Calculated properties

Compound	Theory	Nearest surface Rh distance from adsorbate N [Å]	C–C bond length in the adsorbate [Å]	Carbon–nitrogen bond length in the adsorbate [Å]
CH3CH(CH3)NH2 adsorbed on Rh(111)	rev-vdW-DF2	2.14	1.52	1.50